formula, case, functional, remark, A_iso(⁸⁹Y) [MHz], anisotropic ⁸⁹Y hyperfine parameter b (A∥ = a + 2b) [MHz]
cubic Y₂O₃, "substitutional Ge on the Y site, charge 0, spin 1/2, on the Y site with 6 O at a mean 2.28 Å, about C3 symmetry, nucleus: Y with 6 O at 2.27 to 2.32 Å, 5.45 Å from the atom with the most spin, mean of 3 alike", PBEsol on HSE06 geometries, this charge is never the stable one; the isotropic part lacks core polarization, -1.56, -0.05